## In2Au2Sn (No. 164)
PBEsol results
lowest optical phonon at the zone centre (negative if imaginary): 40.09 cm⁻¹

## AgCu2I4 (No. 111), +2.4% (001) biaxial strain
PET-MAD-S 1.6 (machine-learned potential) results
lowest optical phonon at the zone centre (negative if imaginary): 41.58 cm⁻¹

## Hf5Mo (No. 65)
PBEsol results
lowest optical phonon at the zone centre (negative if imaginary): 43.47 cm⁻¹

## Cu3Sc3SiSe8 (P-4), -1.2% biaxial strain in the (001) plane
HSE06 results
lowest optical phonon at the zone centre (negative if imaginary): 38.80 cm⁻¹

## Pb2CdSn3Te6 (No. 12)
PET-MAD-S 1.6 (machine-learned potential) results
lowest optical phonon at the zone centre (negative if imaginary): -25.64 cm⁻¹

## LaGaSe2 (No. 4), +3% biaxial strain parallel to (001), zero out-of-plane strain
r2SCAN results
lowest optical phonon at the zone centre (negative if imaginary): 59.16 cm⁻¹

## NiAs-type ScTe, -1% uniaxial strain parallel to [1-100]
r2SCAN results
lowest optical phonon at the zone centre (negative if imaginary): 119.3 cm⁻¹

## SrTiSi2O7 (No. 63), +1.5% uniaxial strain parallel to [001]
r2SCAN results
lowest optical phonon at the zone centre (negative if imaginary): 73.78 cm⁻¹
mean electronic relative permittivity: 3.080
long-wavelength refractive index (mean over directions): 1.755